First-principles data

Ag₂ErS₄Tm (P2/m, no. 10)
functional: r²SCAN+rVV10
first-neighbor distance r(Tm–S): 2.70 Å
first-neighbor distance r(Er–S): 2.71 Å
first-neighbor distance r(Ag–S): 2.78 Å

Ca2AgPaS5 (Cmc21)
functional: r²SCAN+rVV10
first-neighbor distance r(Ag–S): 2.48 Å
first-neighbor distance r(Pa–S): 2.59 Å
first-neighbor distance r(Ca–S): 2.77 Å

InRh₅Zn₄ (P4/mmm, no. 123)
functional: DFT-r2SCAN
first-neighbor distance r(Rh–Zn): 2.59 Å
first-neighbor distance r(Rh–In): 2.73 Å

Co₈CrHf₃ (R3m, no. 160)
functional: DFT-r2SCAN
Co–Co nearest-neighbor distance: 2.41 Å
first-neighbor distance r(Hf–Co): 2.74 Å
first-neighbor distance r(Cr–Co): 2.79 Å

AuCaLaPt (Amm2, no. 38)
functional: DFT-r2SCAN
first-neighbor distance r(Pt–Au): 2.96 Å
first-neighbor distance r(La–Pt): 3.04 Å
first-neighbor distance r(Ca–Au): 3.06 Å

Ce₃K₄S₈ (R3̄m, no. 166)
functional: r²SCAN+rVV10
first-neighbor distance r(Ce–S): 2.73 Å
first-neighbor distance r(K–S): 3.01 Å

Co₃Ir₆Ni₂ (P1̄, no. 2)
functional: DFT-r2SCAN
first-neighbor distance r(Co–Ir): 2.53 Å
first-neighbor distance r(Ni–Ir): 2.56 Å
Co–Co nearest-neighbor distance: 2.60 Å
Ir–Ir nearest-neighbor distance: 2.61 Å

Am₃Ba₄NaO₁₂ (Im3̄m, no. 229)
functional: DFT-r2SCAN
first-neighbor distance r(Am–O): 2.00 Å
first-neighbor distance r(Na–O): 2.33 Å
first-neighbor distance r(Ba–O): 3.06 Å

CaGe₂RhRu (I4̄m2, no. 119)
functional: DFT-r2SCAN
first-neighbor distance r(Rh–Ge): 2.43 Å
first-neighbor distance r(Ru–Ge): 2.43 Å
first-neighbor distance r(Ca–Ge): 3.26 Å

Br₁₀Cu₃K₄ (I4/mmm, no. 139)
functional: r²SCAN+rVV10
first-neighbor distance r(Cu–Br): 2.53 Å
first-neighbor distance r(K–Br): 3.24 Å

BaBiF₇ (P2₁/c, no. 14)
functional: DFT-r2SCAN
first-neighbor distance r(Bi–F): 2.00 Å
first-neighbor distance r(Ba–F): 2.70 Å

CdCoO₆Pu (P3̄1c, no. 163)
functional: r²SCAN+U
first-neighbor distance r(Co–O): 1.91 Å
first-neighbor distance r(Pu–O): 2.01 Å
first-neighbor distance r(Cd–O): 2.29 Å

Pd₂Si₂U (I4/mmm, no. 139)
functional: DFT-r2SCAN
Si–Si nearest-neighbor distance: 2.33 Å
first-neighbor distance r(Pd–Si): 2.48 Å
first-neighbor distance r(U–Si): 3.12 Å

Au₆Ba₂GeIn (C2/m, no. 12)
functional: DFT-r2SCAN
first-neighbor distance r(Au–Ge): 2.59 Å
first-neighbor distance r(Au–In): 2.74 Å
first-neighbor distance r(Ba–Au): 3.42 Å

Ba6Zn6HfS14 (I4/mcm)
functional: DFT-r2SCAN
first-neighbor distance r(Zn–S): 2.29 Å
first-neighbor distance r(Hf–S): 2.46 Å
first-neighbor distance r(Ba–S): 3.14 Å

Hf₄Ni₃P₈ (P4̄m2, no. 115)
functional: DFT-r2SCAN
first-neighbor distance r(Ni–P): 2.18 Å
P–P nearest-neighbor distance: 2.53 Å
first-neighbor distance r(Hf–P): 2.71 Å